Calculated properties

| crystal | space group | case | functional | remark | direction-averaged residual resistivity per atomic percent in the dilute limit [μΩ cm per at.%] |
|---|---|---|---|---|---|
| titanium trialuminide (Al3Ti) | I4/mmm | Si at the Al position, Al 2b site, D0_22 structure | LAK + defect scattering theory | not checked against measurements | 1.99 |
| palladium monosilicide (PdSi) | Pnma | antisite Pd on the Si sublattice | PBEsol + defect scattering theory | not checked against measurements | 14.4 |